Mg4Au3In in R-3m
functional: DFT (PBEsol)
bulk elastic modulus: 78 GPa

LiAg₉ in Pmmm, #47
functional: DFT (PBEsol)
formation energy per atom: -0.04 eV/atom

C₁₀H₁₀Br₆IN₂P in C2/m, #12, pressure: 1 GPa
functional: GW (G₀W₀@r2SCAN)
computed Eg: 2.66 eV

CAsF₅N₂OTe₂ in P2₁/c, #14
functional: r2SCAN+D3(BJ)
formation energy per atom: -1.07 eV/atom

ferrocene (C₁₀H₁₀Fe) in P2₁/c, #14, pressure: 1 GPa
functional: HSE06+D3(BJ)
computed min. direct gap: 4.912 eV

ZnAuAgGeTe₄ in I-4, #82
functional: r2SCAN meta-GGA
D(E) averaged from about 0.2 eV below to about 0.2 eV above EF: 0.092 states/eV per atom

Cr₄N₃ in I4/mmm, #139
functional: DFT-LDA
remark: doubtful
D(E) averaged from about 0.2 eV below to about 0.2 eV above EF: 1.143 states/eV per atom
spin polarization near the Fermi level: 14.94 %
maximum atom-resolved spin moment: 1.995 μ_B

bromoform (CHBr₃) in P6₃, #173, pressure: 4 GPa
functional: r2SCAN+D3(BJ)
computed min. direct gap: 3.665 eV